First-principles data

Os in P63/mmc, free-standing 0.69 nm thick (11-20) film, 5 atomic layers, 300 K, current along [0001]
functional: PBEsol + non-self-consistent spin-orbit coupling on rescaled r2SCAN geometries
remark: not checked against measurements
conductivity relative to bulk at the same constant relaxation time: 0.310

reaction Ru(Me-amd)(CO)* → Ru(CO)* + Me-amd* on Al/Ru-terminated RuAl(110), Me-amd: N,N'-dimethylacetamidinate
functional: r2SCAN+rVV10//rev-vdW-DF2
remark: this method puts whole depositions too far uphill; the slab's lower magnetic state isn't used
Δ_rE for separately adsorbed species: 0.59 eV

TiSi in Pnma, interstitial Li
functional: r2SCAN
remark: not checked against measurements
solution energy of Li relative to bulk Li: 2.78 eV

α-cristobalite SiO2(101) at a coverage of 4.9 NH2 nm⁻², band of the symmetric Si-C stretch of CH3 bonded to Si (mixed with the bend of NH bonded to two Si; one mode per cell) at the reacting site after the step N-H* + SiMe3(NMe2) → N-SiMe3* + HNMe2, 1.6 nm² cell
functional: r2SCAN+rVV10
remark: one of several forms of this termination; the product may have lower forms; less sure, as it couples to atoms that were held
assigned motion's contribution to the vibrational band: 65 %

hydroxyl-covered monoclinic ZrO2(-111) with a bridging OH density of 4.5 × 10¹⁴ cm⁻², adsorbed product of the step O-Hf(NMe2)3* + H2O → O-Hf(NMe2)2(OH)* + HNMe2 (earlier: Hf(NMe2)4 binds at O-H and loses NMe2 as HNMe2), coverage 0.75 per nm²
functional: r2SCAN on r2SCAN+rVV10 geometries
remark: the product may have lower forms
E_vac(with adsorbate) − E_vac(without adsorbate): -0.21 eV

cubic molybdenum in #229, Cl randomly substituted for Mo, 12.0 per 100 lattice sites, atoms at rest, averaged over directions
functional: PBEsol + Kubo-Greenwood
remark: many defects may have changed form on relaxing
residual resistivity ρ_0: 88.1 μΩ cm
ρ_res/c (c = defect concentration): 7.3 μΩ cm per % of sites

clean α-Al2O3(0001) surface, ligand transfer O* + TiF4 → O-TiF3* + F*, which hands F to a top Al atom (originally bonded to 3 O), 1.37 nm² cell
functional: RPBE//r2SCAN+rVV10
remark: not checked against measurements; a higher saddle may lie on the way
forward activation barrier starting from the adsorbed reactant: -0.02 eV
transition-state energy vs. reactants at infinite separation: -2.77 eV
reverse activation energy: 0.24 eV

zinc-blende GaAs in F-43m, C on As's site next to Si on Ga's site, charge 0, C3v symmetry, local vibrational mode: the 3rd highest of 4, 2-fold degenerate
functional: HSE06 at r2SCAN's lattice
harmonic vibrational frequency (64-site supercell, single k-point): 355 1/cm

wurtzite gallium nitride, sulfur-lithium pair (SN–LiGa), net spin 1 μB at charge 0 and 0 μB at charge -1
functional: DD-r2SCAN
remark: such values missed their lab check
FWHM at 0 K of the luminescence from electron capture by a centre of charge 0: 0.46 eV

β-gallium oxide in #12, zinc incorporated on the gallium sublattice (ZnGa), on the Ga site with 4 O neighbours at a mean 1.84 Å, net spin 2 μB at charge +1 and 1 μB at charge 0, in a metastable form at charge 0
functional: DD-r2SCAN
remark: the host also self-traps holes; such barriers missed their lab check, and real ones can be far lower
ΔE_b for h⁺ capture (Marcus), initial charge state 0: 0.00 eV

interstitial H in amorphous InGaZnO4 of low density (4.75 g/cm³), 168-atom sample no. 5
functional: HSE06 + transition-state theory with r2SCAN prefactors
remark: a learned potential made the glass; the activation energy is too high, to judge by measurements
base-10 logarithm of the defect diffusivity in cm²/s at 100 °C, Fermi energy at the conduction band edge, with trapping at charge -1: -20.7
base-10 logarithm of the defect diffusivity in cm²/s at 200 °C, Fermi energy at the conduction band edge, with trapping at charge -1: -16.5
base-10 logarithm of the defect diffusivity in cm²/s at 300 °C, Fermi energy at the conduction band edge, with trapping at charge -1: -13.9
base-10 logarithm of the defect diffusivity in cm²/s at 400 °C, Fermi energy at the conduction band edge, with trapping at charge -1: -12.0

β-Si3N4(0001) with NH2 and NH coverages of 6.0 and 6.0 nm⁻², band of the twist of NH2 bonded to Hf and Si (mixed with the rock of NH2 bonded to Hf and Si; the lower in wavenumber of 2 such; 2 modes per cell) at the reacting site after the step N-HfCl3* + N2H4 → N-HfCl2(NHNH2)* + HCl (earlier: HfCl4 binds at N-H and loses Cl as HCl), 1.5 nm² cell
functional: r2SCAN+rVV10
remark: not checked against measurements; the product may have lower forms
out-of-plane IR intensity per cell: 0.9 km/mol

reaction of H2O2 with Si(OH)3(Si(GeH3)2(SiH3)) in water to give H2O and Si(OH)3(OSi(GeH3)2(SiH3)), undissociated molecules at 1 mol/L in pure water, no explicit solvent
functional: DLPNO-CCSD(T)/CBS//B3LYP-D4 plus ωB97M-V/SMD solvation
remark: checked against only a few measurements
ΔG at 25 °C: -522.4 kJ/mol

amorphous HfO2 surface with 6.7 nm⁻² OH, modified by OH→F replacement at 3.3 nm⁻², recoil ejection of F from the surface, kick along the outward normal to the F atom, which has 2 F-Hf bonds to the surface and lies 1.93 Å below the highest atom, 1.19 nm² cell at 0 K
functional: r2SCAN molecular dynamics
remark: not checked against measurements; the fragment may still share charge with the slab where its flight was stopped; a learned potential made the glass
E_th for recoil ejection: 9.63 eV
threshold recoil energy / frozen-atom removal energy: 1.26

decomposition of adsorbed SiClF to adsorbed SiF and adsorbed Cl on silicon-terminated HfSi(210) (indexed with b < c < a)
functional: optB88-vdW//rev-vdW-DF2
remark: not checked against measurements
Δ_rE for separately adsorbed species: -0.16 eV

clean strained-Ge (001) surface (2×1, −3.0% in-plane strain), neutral P atom on Ge's site, 1.20 nm² cell
functional: r2SCAN+rVV10
remark: this method missed its lab check
second-layer (first subsurface layer) segregation energy, referenced to the ninth layer, negative if favourable: -0.70 eV

aqueous Si(OH)3-SiH(SiH3)2, before any attack on the bond shown by the dash
functional: B3LYP-D4/C-PCM
internuclear distance of the scissile Si–Si bond to the leaving group: 2.336 Å

Cl-precovered Ru(0001) (5.9 Cl per nm²) with adsorbed O3, 1.02 nm² cell
functional: rev-vdW-DF2
remark: an adsorbed state may be short-lived; it may split as it lands
q_ads (Bader): -0.78 e
ΔΦ (after minus before adsorption): 0.36 eV
highest harmonic vibrational frequency of the adsorbate: 813 1/cm

4H-silicon carbide, sulfur-nitrogen pair (SC–NC), in its lowest form at each charge
functional: HSE06
remark: not checked against measurements
lowest principal value of the elastic dipole tensor for q = +1, E_F = E_VBM (positive = expansive): 4.1 eV
middle of the three eigenvalues of the elastic dipole P, charge state q = +1, Fermi level pinned at the VBM, P > 0 for expansion: 13.2 eV
most positive principal value of the elastic dipole tensor for charge state +1, Fermi level pinned at the VBM (positive for an expansive defect): 21.9 eV

CoSi2, open step along [11-2] on the (111) surface, fluorite structure, unreconstructed, terrace ending in a whole Si-Co-Si layer, one layer high, from the vicinal (597) surface with terraces 13.2 Å wide, second lowest-energy edge termination in PBEsol at midway chemical potentials, whose least coordinated atom is Si with 5 neighbours, stoichiometric, for the Si atom with 8 neighbours within 2.76 Å
functional: PBEsol
displacement u_⊥ from the bulk lattice site (normal to the vicinal plane, positive outwards): 0.07 Å
mean bond-length relaxation (d − d_bulk)/d_bulk: 0.4 %

Pd(111) bearing 1.0 terrace F per nm², etch step *PdF + *F → PdF2(g) (the Pd is an adatom, and takes F from the terrace), 1.05 nm² cell
functional: RPBE//r2SCAN+rVV10
remark: not checked against measurements; its electronic state is in doubt; the open-shell product is less sure; the saddle may be that of another motion
max_(i<j) (E_j − E_i) along the reaction path, including desorption: 1.93 eV

the reaction CCNH* → CCN* + H* on Pt(111)
functional: rev-vdW-DF2
remark: this method missed its lab check
energy barrier for the surface reaction from the adsorbed initial state: 1.05 eV

Rh(111) (clean surface), Cl atom (bonded to P, and to Rh of the surface) of intact adsorbed PCl3, coverage 1.01 per nm²
functional: RPBE ΔSCF on r2SCAN+rVV10 geometries
remark: not checked against measurements; at best metastable, as a reacted form is lower
BE(Cl 2p3/2) + Φ(adsorbate-free surface) − BE(Cl 2p3/2, Cl bonded to P in PCl3 gas): -2.22 eV

Si2Cl6* → SiCl2SiCl3* + Cl* on Si-terminated tetragonal MoSi2(112) with 6.5 Cl/nm² preadsorbed, 1.24 nm² cell
functional: rev-vdW-DF2
remark: this method missed its lab check on clean surfaces' barriers; the saddle has no imaginary mode on a rigid slab; the surface itself rearranges; the layer rearranges into a higher form than its reference, and a lower one may exist; may include a further rebuilding of the surface; the barrier may be too low, as DFT didn't follow the whole path
E_TS − E(gas-phase reactant): 1.30 eV